Simulation summary

Within B2GP-PLYP-D3(BJ)//ωB97X-D3(BJ), dissociative attachment (e + Au(PF3) → PF3⁻ + Au, gas phase) (remark: not checked against measurements) is found to have a thermodynamic threshold (T = 0 K) of 1.13 eV. Within r2SCAN-D4//ωB97X-D3(BJ), the gas-phase ion-pair formation e⁻ + Cu(acac)(CNMe) → Cu(acac)⁺ + CNMe⁻ (as loosely held pieces) + e⁻ (CNMe: methyl isocyanide, acac: acetylacetonato) (remark: not checked against measurements; the double hybrid and the other functionals disagree) is found to have a thermodynamic threshold (T = 0 K) of 9.55 eV. Within r2SCAN-D4//ωB97X-D3(BJ), the gas-phase dissociative ionization e⁻ + Mg(NMe2)2 → Mg(NMe2)⁺ + NMe2 + 2 e⁻ (remark: not checked against measurements; a ground state's spin is unsure) is found to have a thermodynamic threshold (T = 0 K) of 9.27 eV. the gas-phase dissociative electron attachment e⁻ + BiMe3 → BiMe2 + CH3⁻ was studied in ωB97M-V//ωB97X-D3(BJ) (remark: not checked against measurements), where its thermodynamic threshold (T = 0 K) equals 2.12 eV.